We ran PBE0-D3(BJ)/SMD//B3LYP-D4 on HCl attack on a Si(OSiH$_3$)F$_2$-OSiH$_3$ cluster representing SiO$_2$ with Si–O bond rupture in aqueous medium (1 M pre-complexed etchant, +3 explicit H2O, associative route) (remark: this method missed its lab check) and found that its ΔG‡ at 25 °C (maximum rise in G from the reactants or any prior minimum) is 104.0 kJ/mol and its log10 of the Eyring rate constant per bond (s⁻¹) at 25 °C and 1 M preassociated etchant is -5.4.
When an O atom (bonded to 1 In and 2 Ga; 3.84 Å from the defect) at interstitial H (charge -1; as a hydroxyl; nearest metals Zn at 2.3 Å, In at 2.6 Å, Zn at 2.9 Å, In at 2.9 Å and Ga at 2.9 Å) in InGaZnO$_4$ (amorphous, low density, 5.53 g/cm³) is calculated with LAK on r²SCAN geometries (remark: such values missed their lab check; a learned potential made the glass; metals trap two of the electrons, and in HSE06 such forms are almost never as stable as charge +1), the ¹⁷O QCC (C_Q) is 5.56 MHz.
When interstitial H in amorphous In-Ga-Zn oxide (In:Ga:Zn = 3:1:2) (charge +1, as a hydroxyl whose O is bonded to Zn at 1.94 Å, Zn at 2.11 Å, In at 2.30 Å, with the next O 2.16 Å from H) is calculated with r2SCAN meta-GGA (remark: a learned potential made the glass; this method's wavenumbers just missed their lab check), the harmonic O–H stretch wavenumber is 3564 cm-1, the O–H distance is 0.975 Å and the Q$_B$(H) is 0.59 e.
When the gas-phase reaction GeH4 → GeH3 + H is calculated with a collision-limit estimate on PBE0-D3(BJ) (remark: not checked against measurements), the common logarithm of an upper bound on the high-pressure-limit rate constant in s⁻¹ at 200 °C is -20.4, the common logarithm of an upper bound on the high-pressure-limit rate constant in s⁻¹ at 300 °C is -13.8 and the common logarithm of an upper bound on the high-pressure-limit rate constant in s⁻¹ at 400 °C is -9.2.
We ran rev-vdW-DF2 on the band of the twist of CH2 bonded to two C (one mode per cell) at the reacting site after the step O-H* + Si(nPr)Cl3 → O-Si(nPr)Cl2* + HCl on amorphous SiO$_2$ with a surface OH density of 4.1 nm⁻² (lateral cell size 1.5 nm²) (remark: not checked against measurements; one small patch, and a learned potential made the glass; the product may have lower forms) and found that its IR intensity per cell from the dynamic dipole normal to the surface is 0.1 km/mol.
We ran r²SCAN+rVV10 on (benzene)(1,3-cyclohexadiene)ruthenium adsorbed on amorphous Al2O3 with 7.2 OH per nm² (molecular adsorbate, areal density 0.90 nm⁻²) (remark: one small patch, and a learned potential made the glass; the surface is metastable, as it has a lower form) and found that its d$_{min}$(Ru_ads···H_surf), nonbonded is 2.82 Å, its largest Ru-C bond length change upon adsorption is 0.043 Å and its largest C-C bond length change upon adsorption is -0.014 Å.
We ran HSE06 on r²SCAN+rVV10 geometries on a substrate-free HfO$_2$ film 7 cation layers thick, cut parallel to the (110) plane of the tetragonal P42/nmc crystal (symmetry-restricted bare slab, Miller indices for a 3.6 × 3.6 × 5.2 Å cell) (remark: not checked against measurements; keeps its phase only while its symmetry is held) and found that its specific surface energy (mean of both faces) is 1.80 J/m², its energy measured from that of the bulk P21/c monoclinic structure is 571.5 meV per cation and its absolute vacuum-level difference between the two surfaces is 0.00 eV.
We ran scalar-relativistic Hartree-Fock on a free pair of neutral selenium and lead atoms (lowest-energy state found, classical scattering from the repulsive branch, as a function of c.m. collision energy) (remark: not checked against measurements) and found that its σ$_m$ at 100 eV is 5.23 Å², its σ$_m$ at 300 eV is 3.37 Å², its σ$_m$ at 1000 eV is 1.92 Å² and its σ$_m$ at 3000 eV is 1.05 Å².
We ran ωB97M-V//r²SCAN+rVV10 on PH$_3$ on Si(100)-(2×1) bearing a NH$_2$–H pair on every dimer in the same-side (non-alternating) arrangement along the row (molecular adsorbate, areal density 0.85 nm⁻²) (remark: not checked against measurements) and found that its adsorption energy (negative if bound) is -0.24 eV.
We ran r2SCAN meta-GGA on Mg substituting for Ga at the As core of the full 60° dislocation in GaAs (F$\bar{4}$3m) (Burgers vector 1/2⟨110⟩, line along ⟨110⟩, glide plane (111), core structure: glide set, with a 5/7 ring and a single period, one defect per 16.0 Å of line) (remark: this method missed its lab check in Si; includes the potential of a charged line, which depends on the cell) and found that its defect–dislocation binding energy at E$_F$ = E$_V$ + 0.16 eV, positive for attraction is 0.94 eV and its defect–dislocation binding energy at E$_F$ = E$_V$ + 0.72 eV, positive for attraction is 0.72 eV.
When interstitial C at the 104° (2 $\bar{3}$ 5)/($\bar{1}$ 0 $\bar{1}$) asymmetric grain boundary in MnP-type NiSi (rank 1 among 147 sites, lowest MLIP energy first, solute density 0.79 nm⁻²) is calculated with RPBE (remark: not checked against measurements; may depend on the cell's size), the segregation energy E$_{seg}$ referenced to the lowest-energy site in bulk NiSi (negative = favorable) is -1.50 eV.
We ran HISS on substitutional N on the O site in amorphous In-Ga-O (In:Ga = 1:1) (O site, first shell in the undefected cell: 2 Ga at 1.82, 2.01 Å + 2 In at 2.16, 2.20 Å) (remark: a learned potential made the glass; not checked against measurements, and a related check on crystals missed; one site in one model; includes a lasting rearrangement of the glass) and found that its E$_{CBM}$ - E(1-/1+) is 0.45 eV and its E(1-/1+) - E$_{VBM}$ is 3.11 eV.